## Ag2Ba2S3O (Fmmm)
r2SCAN meta-GGA results
mean bond length at the S site for 2-fold coordination: 2.483 angstrom

## Ru3Ti2Zr (P4/mmm)
DFT (PBEsol) results
bulk elastic modulus: 219 GPa

## GaInMgO4 (R3m)
HSE06 hybrid DFT results
calculated energy gap: 3.7 eV

## CuIrMg4 (I422)
DFT (PBEsol) results
lowest Γ-point phonon frequency excluding acoustic modes (imaginary reported as negative): 96.84 1/cm

## Ag2SiS2Te (Imm2)
PET-OMat-S (machine-learned potential) results
bulk elastic modulus: 48 GPa

## Al2GaMn (I4/mmm)
HSE06 hybrid DFT results
electronic DOS in a window of about ±0.2 eV centered on the Fermi energy: 0.385 states/eV per atom
near-E_F spin polarization: -21.44 %
maximum spin magnetic moment on a single atom: 4.047 μ_B

## HgCu4 (I4/m), +2% uniaxial strain along [110]
DFT (PBEsol) results
remark: without LO-TO splitting
ω_max(Γ): 201 1/cm

## AuRbCsP (Ama2)
DFT-LDA results
mean atomic volume: 30 Å^3/atom

## ZnW2O4 (Fd-3m), -2.25% biaxial strain in the (111) plane, other dimensions held
r2SCAN meta-GGA results
electronic DOS in a window of about ±0.4 eV centered on the Fermi energy: 0.355 states/eV per atom
mean in-plane stress (negative in compression): -12.47 GPa

## ScInAlN3 (P3m1)
HSE06 hybrid DFT results
remark: doubtful
m_h* (harmonic average over directions): 0.664 m₀

## SrGa2B2N (I4/mmm)
HSE06 hybrid DFT results
bulk elastic modulus: 100 GPa

## Zr2SnPtSe8 (P3m1), +1% biaxial strain in the (0001) plane
BEEF-vdW results
calculated energy gap: 0.3 eV

## lanthanum trialuminide (R-3m)
optB86b-vdW results
electronic DOS in a window of about ±0.4 eV centered on the Fermi energy: 0.569 states/eV per atom
total-energy difference E − E_P63/mmc: 56.12 meV/atom

## RhZr (Pnma), on the lattice of ZrAl
r2SCAN meta-GGA results
bulk resistivity at room temperature: 50 μΩ cm

## GaZr6Ge (P-6m2)
HSE06 hybrid DFT results
remark: doubtful: it includes the strain energy of another functional's geometry
formation energy from the elements: -0.4 eV per atom

## Zn3Hg3Se2S2Te2 (Cm)
r2SCAN+D3(BJ) results
m_h* (harmonic average over directions): 0.145 m₀
mixing energy relative to Hg3Zn3Se4Te2 and Hg3Zn3S4Te2 in the Cm structure: -6.916 meV/atom